Calculated properties

Formula; Space group; Method; Result
monoclinic Sr3LaC2N4F5; Cm, no. 8; HSE06+D3; net spin moment 0.00 Bohr magnetons per atom
KGdS2; R-3m; Boltzmann equation in r2SCAN; mode-averaged phonon linewidth normalized by frequency at room temperature with the r2SCAN meta-GGA 1.6 %
defect chalcopyrite zinc thiogallate; -; DD-r2SCANH with spin-orbit coupling; bandgap difference (lowest direct − fundamental, DD-r2SCANH) 0.00 eV
η-Ni2W4C; -; DFT-r2SCAN; "hyperbolic window width ΔE 0.00 eV; C*ab 4; CIELAB lightness 79.5; a* 0.00; CIE b* 4; lowest principal plasma energy 3.66 eV"